A two-dimensional crystal of S1 Se1 Ti1 was studied in MS2, where its density of states within about 0.2 eV of the Fermi level equals 0.135 states/eV per atom.
Ge1 Pb4 Sn3 (space group P2) (+2% [001] uniaxial strain) was studied in LAK, where its density of states within about 0.2 eV of the Fermi level equals 0.143 states/eV per atom.
Ta2SiGe (space group Pmmm) was studied in rSCAN, where its density of states within about 0.2 eV of the Fermi level equals 0.408 states/eV per atom and its mean Fermi velocity equals 8.133 10⁵ m/s.
Within PBEsol, Hf1 N2 Zr1 (space group P-6m2) is found to have a density of states within about 0.2 eV of the Fermi level of 0.759 states/eV per atom and a mean Fermi velocity of 3.105 10⁵ m/s.
Within PBE, C1 Fe3 Zn1 (space group Pm-3m) is found to have a density of states within about 0.2 eV of the Fermi level of 0.685 states/eV per atom, a spin polarisation near the Fermi level of -72.02 % and a largest spin moment on one atom of 1.413 μB.
WNb (space group Pm-3m) was studied in PBEsol, where its density of states within about 0.2 eV of the Fermi level equals 0.571 states/eV per atom, its mean Fermi velocity equals 8.368 10⁵ m/s, its Drude plasma energy (mean over directions) equals 8.361 eV and its resistivity times mean free path, ρλ (mean over directions) equals 6.650 10⁻¹⁶ Ω m².
Au1 I1 Te2 (space group Pmma) (-1.5% (010) biaxial strain) was studied in PBE+D3(BJ) (remark: doubtful), where its density of states within about 0.2 eV of the Fermi level equals 0.119 states/eV per atom.
C5 Hf4 W1 (space group R-3m) (+0.5% (0001) biaxial strain) was studied in PBEsol, where its density of states within about 0.2 eV of the Fermi level equals 0.206 states/eV per atom, its energy relative to the unstrained cell equals 1.071 meV/atom and its mean in-plane stress, positive in tension equals 2.764 GPa.
Within r²SCAN+rVV10, Eu2OSe (space group R-3m) (remark: doubtful) is found to have a density of states within about 0.2 eV of the Fermi level of 0.484 states/eV per atom and a spin polarisation near the Fermi level of 91.13 %.
hexagonal close-packed Li was studied in LDA, where its density of states within about 0.2 eV of the Fermi level equals 0.488 states/eV per atom and its mean Fermi velocity equals 7.485 10⁵ m/s.
GeSi2C3 (space group P3m1) was studied in r²SCAN+rVV10, where its density of states within about 0.2 eV of the Fermi level equals 0.145 states/eV per atom.
Au1 Cu1 Sn2 (space group Imm2) was studied in r2SCAN, where its density of states within about 0.2 eV of the Fermi level equals 0.315 states/eV per atom.